Computed values

DFT-LDA gives palmierite-type strontium orthovanadate (+1.2% uniaxial strain parallel to [0001]) a ⟨ε∞⟩ of 3.921, a n_avg (long-wavelength limit, mean over directions) of 1.980 and a refractive index difference ne − no of 0.010.